Simulation summary

According to r2SCAN-D4//ωB97X-D3(BJ), the reactant complex of the gas-phase oxidative addition Ru(dmbd)(CO)2 + H2S → RuH(dmbd)(SH)(CO)2 (singlet; dmbd: 2,3-dimethylbutadiene) (remark: not checked against measurements) has a H_rel (298 K, separated reactants as zero) of -91.3 kJ mol⁻¹.
At the r2SCAN+rVV10 level, a parallel bilayer of MoSi2N4 sliding from AbBcBbA BcCaCcB to AbBcBbA CaAbAaC stacking (biaxial strain of -2%, stacking sequence read from the bottom up, capital letters denote anions) (remark: not checked against measurements) shows a maximum lateral force per unit area during interlayer sliding of 473 MPa, a monolayer 2D elastic constant C11 of 648.3 N/m and a monolayer 2D elastic constant C12 of 205.3 N/m.
At the LAK on r2SCAN+rVV10 geometries level, P-doped 2H-MoTe2 (P63/mmc) with 1.56% of Te sites substituted (4.1×10²⁰ cm⁻³) (layered crystal in bulk form, neutral dopant superlattice, r2SCAN+rVV10 cell parameters of the undoped host, SOC excluded) (remark: not checked against measurements; the valence band edge is ill-defined) shows a calculated mean energy of the minority-spin in-gap impurity band above the valence band maximum of 0.29 eV, a calculated bottom of the dopant-induced minority-spin band in the bandgap, referenced to the top of the valence band of 0.26 eV, a calculated upper edge of the minority-spin impurity band in the gap, measured from the valence band maximum of 0.31 eV, a minority-spin in-gap impurity band filling of 0.0 %, a P site-projected character of the minority-spin impurity band (IB) within the bandgap of 15 % and a percentage of the dopant-induced minority-spin band in the gap residing on the atoms next to phosphorus of 20 %.
At the HSE06 on r2SCAN+rVV10 geometries level, polar orthorhombic (Pca21) ZrO2 with Tb on 18.8% of the cation sites and compensating vacancies on 4.69% of the O sites (stress-free, one quasi-random Zr26Tb6O61 cell) (remark: not checked against measurements; the polar phase is strongly distorted; a more distorted form of the stress-free polar phase is lower; 4f levels left out) shows a calculated energy gap (counting any defect levels) of 5.02 eV.
According to r²SCAN, P on Ge's site next to Y on Ge's site in alpha-quartz GeO2 [P3121] (charge 0, C1 symmetry, local vibrational mode: the 8th highest of 9, mostly of atoms other than the defect's P, in a phonon gap) has a mode KE fraction on one nearby Ge of 0.04.
According to r²SCAN, O_i near the SiO2/Si0.5Ge0.5(001) interface, Si0.5Ge0.5 strained to Si (0.9 Å inside Si0.5Ge0.5 from interface 2, neighbours 1 Ge + 1 Si (charge 0) and 2 Si (charge -2)) (remark: one site in one model; one charge is only metastable; its rebonding leaves an atom further out short of a bond; its depth differs with its charge; the same calculation in HSE06 missed its lab check) has an ε(0/-1) − E_VBM, Si0.5Ge0.5 of 1.23 eV, an ε(0/-2) − E_VBM, Si0.5Ge0.5 of 0.93 eV and an ε(-1/-2) − E_VBM, Si0.5Ge0.5 of 0.62 eV.
According to r2SCAN+rVV10, an individual Al ad-atom on Al(111) whose topmost layer has one in four atoms replaced by Ag (remark: this method missed its lab check on metal adatoms; the added element's arrangement is assumed) has an adsorption energy referenced to the isolated gas-phase atom (negative if bound) of -2.722 eV.
At the HSE06-D3(BJ)//r2SCAN+rVV10 with a CCSD(T) cluster correction level, the etch step (*NH)SiF2(CH3) + HCl(g) → *NH2 + SiClF2(CH3)(g) (HCl breaking the last Si-N back bond) on (101) surface of α-cristobalite SiO2 with a single-silanol density of 4.9 nm⁻² (A_cell = 1.63 nm²) (remark: not checked against measurements) shows an energy change on adsorption of the intact reactant (negative if bound) of -0.27 eV, a reaction energy ΔEr (free reactants → free products) of 0.11 eV, a final-state energy relative to the separated reactants (products still adsorbed) of -0.38 eV and an E_des of the gaseous product of 0.49 eV.
According to HSE, Na_i-Pt_Si in diamond cubic Si [Fd-3m, cubic] (global-minimum configuration found for each charge state) (remark: the spin is unsure) has a relaxation volume of the defect with charge 0 of 12.7 Å^3, a lower bound over defect orientations of the formation energy change per unit tensile biaxial strain in the (001) plane, defect charge 0 of -215 meV/%, a maximum dE_f/dε over defect orientations for biaxial tensile strain in the (001) plane, charge state 0 of -39 meV/%, a strain derivative of the defect formation energy for uniaxial stress along [110] (tensile strain positive), charge state 0, minimum over defect orientations of -134 meV/% and a strain sensitivity of the defect formation energy under [110] uniaxial tensile stress, signed maximum over orientations (q = 0) of -18 meV/%.
At the rev-vdW-DF2 level, fluorine interstitial in the subsurface region of PtSi(011) (Si-terminated) (b < a < c setting, least strongly bound F of an adlayer of 10.1 nm⁻² (8/cell), others kept on the surface, lowest-energy subsurface site ≤ 2.37 Å deep) (remark: the layer reconstructs the surface, and other reconstructions may be lower; metastable, as a structure with a displaced host atom lies lower) shows a h_F above the clean-surface top atomic plane of -2.46 Å, a nearest F–Si separation of 1.75 Å, a shortest distance from this fluorine atom to another fluorine atom of the layer of 4.58 Å and a F Bader charge of -0.86 e.
At the r²SCAN level, Al2Cu [I4/mcm, tetragonal] (C16-type, sheared along [001] on the (110) plane, remaining stresses relaxed to zero) shows a lowest Christoffel eigenvalue ρv² over all propagation directions at 17.5% shear strain of 34.1 GPa and a lowest Christoffel eigenvalue ρv² over all propagation directions at 22.8% shear strain of 20.9 GPa.
At the r²SCAN level, an In atom (bonded to 6 O; 2.85 Å from the defect) at interstitial H (charge +1; as a hydroxyl; nearest metals Zn at 2.4 Å, In at 2.5 Å, Zn at 2.5 Å, In at 2.9 Å and Zn at 3.1 Å) in amorphous oxide of In and Zn in the atomic ratio 2:1 (remark: not checked against measurements; a learned potential made the glass; without the cell's charged background, about 0.2 eV higher per unit of positive charge; with the core hole its sign may differ) shows an initial-state contribution to the In 1s binding energy shift from the average over In atoms in the defect-free film of -0.43 eV and an initial-state indium 1s core-electron binding energy minus that of the same atom without the defect of 0.33 eV.